DFT results

crystal; theory; valence offset (film less substrate) [eV]; conduction offset (film less substrate) [eV]
rhombohedral CaSnF6(11-20) with a cubic CaO(100) overlayer; r2SCAN+rVV10 with HSE06 band edges; 4.67; 2.01
rhombohedral Al2O3(01-12) with an orthorhombic Ge2ON2(010) overlayer; r2SCAN+rVV10 with HSE06 band edges; 1.02; -2.72